DFT results

r2SCAN meta-GGA gives orthorhombic LiMnTe2 (#58) an upper bound on (BH)_max from self-consistent r2SCAN of 46 kJ/m³ and a magnetic polarization (J = μ_0M) from r2SCAN of 0.48 T.